NH2/NH-terminated amorphous Si3N4 (4.3 NH2/nm², 4.3 NH/nm²), reaction N-H* + MoO2Cl2 → N-MoO2Cl* + HCl at a full inhibitor layer of acetylacetone (enol) (bound by Hacac + NH2* → C5H7O2* + NH3; 3.4 per nm²), less one molecule per cell,, cell footprint 1.16 nm² by r²SCAN+rVV10 (remark: one patch of a glass that a learned potential made; the slab has a lower form) -> partial charge of the reacting N atom at the transition state from Bader analysis -1.63 e, partial charge of the reacting H atom at the transition state from Bader analysis 0.43 e, partial charge of the reacting Mo atom at the transition state from Bader analysis 2.54 e, partial charge of the reacting Cl atom at the transition state from Bader analysis -0.60 e
AlN(0001), with three F for every four top Al atoms, etch step *AlF2 + HCl(g) → *AlF2-Cl + H (on 1 N) (HCl splitting its H-Cl bond), simulation cell with a 1.00 nm² cross-section parallel to the surface by r²SCAN+rVV10 (remark: the polar slab has an unscreened field; the saddle covers only a later part of the step) -> TS Bader partial charge on the reacting N atom -2.33 e, TS Bader partial charge on the reacting Al atom 2.50 e, TS Bader partial charge on the reacting Cl atom -0.56 e, TS Bader partial charge on the reacting H atom 0.40 e
GaN(0001)-2×2, N adatom structure, H-covered, reaction CH3(g) + H* → CH4(g) (abstraction by a radical) at a surface N adatom, cell cross-section 1.05 nm² parallel to the surface by r²SCAN+rVV10 -> QTAIM (Bader) charge of the reacting N atom at the transition state -1.25 e, QTAIM (Bader) charge of the reacting H atom at the transition state 0.27 e, QTAIM (Bader) charge of the reacting C atom at the transition state -0.12 e
Cu(111) (clean surface), reaction C4H10N* + H2O → BuNH2 + OH* at a full inhibitor layer of butylamine (bound by BuNH2 → C4H10N* + ½ H2; 6.1 per nm²), cell footprint 1.48 nm² by r²SCAN+rVV10 (remark: an unconfirmed saddle) -> partial charge of the reacting N atom at the transition state from Bader analysis -1.16 e, partial charge of the reacting O atom at the transition state from Bader analysis -1.24 e, partial charge of the reacting H atom at the transition state from Bader analysis 0.59 e